DFT results

We ran r2SCAN+rVV10 on TcClF3 (space group I4mm) and found that its volume per atom is 17.6 Å³ per atom.
When ZnSnSiO5 (space group Pnnm) is calculated with r2SCAN+rVV10, the crystal density is 4.73 g/cm3, the decomposition energy (negative if stable) is 128 meV atom⁻¹ and the crystal binding energy relative to isolated atoms is 5.21 eV per atom.
When cubic monostrontium ruthenate (space group Pm-3m) is calculated with r²SCAN, the first-stage gravimetric O2 release capacity is 3.4 %.
When FeInAsO (space group P4/nmm) is calculated with r²SCAN, the E_form is -0.61 eV per atom.
We ran r²SCAN on Pd5Ag2Si3 (space group Pmc21) and found that its crystal density is 9.30 g/cm3, its decomposition energy (negative if stable) is 52 meV atom⁻¹, its crystal binding energy relative to isolated atoms is 4.48 eV per atom and its total density of states (TDOS) at E_F is 0.17 per eV per atom.
When LiMn4Ir2Pt4Cu (space group P4/mmm) is calculated with r²SCAN, the bulk elastic modulus is 175 GPa.
When ZnTa2N4 (space group I-42d) is calculated with r²SCAN, the total magnetic moment per atom is 0.00 μB per atom.
When the Ta14NbRh(010) surface (space group Cmmm) is calculated with r²SCAN, the surface energy is 2.58 J m⁻².
We ran r²SCAN on NaLiAlGe (space group P-3m1) and found that its calculated band gap is 0.00 eV.
We ran r²SCAN on InZrN (space group Pnma) and found that its E_form is -0.62 eV per atom.
We ran r2SCAN+rVV10 on Hf6AlP2 (space group P-62m) and found that its E_form is -0.83 eV per atom.
We ran r2SCAN+rVV10 on HgBeO2 (space group P1) and found that its crystal density is 8.67 g/cm3, its decomposition energy (negative if stable) is 56 meV atom⁻¹ and its crystal binding energy relative to isolated atoms is 4.26 eV per atom.
We ran r²SCAN on Ta4Si3 (space group I-43d) and found that its bulk elastic modulus is 195 GPa.
When the (0001) surface of SrZrO3 (space group R-3) is calculated with r²SCAN, the surface energy is 0.84 J m⁻².
When Sc4FeSe (space group Pnma) is calculated with r²SCAN, the highest magnetic moment on any atom is 2.24 μB, the J_s is 0.00 T, the modulus of the electron spin polarization P(E_F) is 0.00 % and the energetic preference for ferromagnetism over the lowest-lying alternative ordering is -44 meV per magnetic atom.
We ran r²SCAN on CrHf31N16 (space group Pm) and found that its E_form is -1.31 eV per atom.